First-principles data

| compound | system | functional | remark | result |
|---|---|---|---|---|
| the reaction Rh(CH2CHCH2)(CO)2* → Rh(CH2CHCH)(CO)2* + H* on Rh(111) precovered with 7.9 O per nm² | 1.01 nm² cell | optB88-vdW//rev-vdW-DF2 | the same calculation in rev-vdW-DF2 missed its lab check on clean surfaces' barriers; the barrier may be too high, as the path starts above the reactants' lowest state; the layer rearranges into a higher form than its reference, and a lower one may exist; the search may have missed a lower arrangement of the layer | E$_{TS}$ relative to the gas-phase reactant -0.40 eV; ΔΔE_TS (covered − clean, each vs. gas phase) 1.95 eV |
| reaction HCOOH* → HCO* + OH* on Ru(0001) precovered with 1.3 chd per nm² | 1.59 nm² cell, chd: 1,3-cyclohexadiene | r2SCAN+rVV10//rev-vdW-DF2 | the same calculation in rev-vdW-DF2 missed its lab check on clean surfaces' barriers; the search may have missed a lower arrangement of the layer; any barrier to entering the layer is left out | E$_{TS}$ relative to the gas-phase reactant -0.79 eV |
| reaction Ir(MeCp)(chd)* → Ir(cyclo[CH2CHCHCHCHCH])(MeCp)* + H* on Ir(211) precovered with 5.5 H per nm² | 1.82 nm² cell, chd: 1,3-cyclohexadiene | optB88-vdW//rev-vdW-DF2 | the same calculation in rev-vdW-DF2 missed its lab check on clean surfaces' barriers | E$_{TS}$ relative to the gas-phase reactant -2.86 eV |
| reaction MoCp(CO)2(NO)* → Mo(CO)2(NO)* + (Cp)* on Mo(321) precovered with 10.8 NH per nm² | simulation cell of 1.67 nm² in the surface plane | rev-vdW-DF2 | this method missed its lab check on clean surfaces' barriers; the barrier may be far too high, as the path may not begin at the reactant's lowest pose; only an estimate, as no saddle converged | E$_{TS}$ relative to the gas-phase reactant 0.37 eV |
| elementary step SiH$_{3}$N(CH$_{3}$)$_{2}$* ⟶ N(CH$_{3}$)$_{2}$* + SiH$_{3}$* on CoSi$_{2}$(111) (Si termination) precovered with 3.6 CO/nm² | simulation cell of 1.12 nm² in the surface plane | rev-vdW-DF2 | this method missed its lab check on clean surfaces' barriers; a lower path may have been missed; any barrier to entering the layer is left out | E$_{TS}$ relative to the gas-phase reactant -0.29 eV |
| splitting of surface-bound NiCl$_{2}$ into adsorbed NiCl and one chlorine adatom on the silicon-terminated (111) face of NiSi$_{2}$ precovered with 6.1 iodine atoms per square nanometer | simulation cell of 1.15 nm² in the surface plane | rev-vdW-DF2 | this method missed its lab check on clean surfaces' barriers; any barrier to entering the layer is left out; further bonds break past the saddle | E$_{TS}$ relative to the gas-phase reactant -2.86 eV |
| Rh(CH$_{2}$CHCH$_{2}$)(CO)$_{2}$* → Rh(CO)$_{2}$* + CH$_{2}$CHCH$_{2}$* on Al/Rh-terminated RhAl(110) with 15.8 Rh/nm² preadsorbed | simulation cell of 1.01 nm² in the surface plane | RPBE//rev-vdW-DF2 | the saddle is mainly another motion than the bond's breaking | E$_{TS}$ relative to the gas-phase reactant -0.34 eV |